DFT results

* Si•(O₂Si) dangling bond near the Si(110)/SiO2 boundary, 1.4 Å into the amorphous SiO2 from interface 1, total charge -1, reaction: Si-H + H in a bond of the channel → bare Si + H2: HISS (remark: one path at one site in one model; the bonds that change differ from those named; the same calculation in HSE06 missed its lab check) ETS − EIS 1.98 eV
* near-interface Si dangling bond backed by three C, SiO2 on 4H-SiC(11-20), 0.8 Å into the 4H-SiC from interface 2, total charge 0, reaction: Si-H → bare Si + H in a nearby bond: RPBE (remark: one path at one site in one model; the bonds that change differ from those named; an end point may not be fully relaxed; a higher saddle may be missing; more than one step, with one saddle converged; the same calculation in HSE06 missed its lab check) ETS − EIS 3.93 eV